We ran HSE06 on a neutral v(Rh) center in orthorhombic Ti₂Ru₃RhAl₂ (space group Pmm2) (32-atom cell) and found that its density of states within about 0.4 eV of the Fermi energy is 0.239 states/eV per atom. When a neutral Inᵢ center in trigonal Y₃Pt₂AgIn₃ (space group P31m) (27-atom cell) is calculated with r2SCAN, the maximum change in position of a host atom is 2.414 angstrom.